Simulation summary

Ba6Cu2AuBi3 (Immm) by DFT-r2SCAN → lowest optical phonon at the zone centre (negative if imaginary) 30.93 cm⁻¹
MgZn2Se3 (Pmn21) by r2SCAN+D4 → calculated smallest direct gap 2.211 eV
Pb2NH (P-3m1) by DFT-r2SCAN (remark: without LO-TO splitting) → highest zone-center phonon 523 cm-1
Mo3GeSi2 (P4/mmm) by PET-MAD-S 1.6 (machine-learned potential) → lowest optical phonon at the zone centre (negative if imaginary) 111.0 cm⁻¹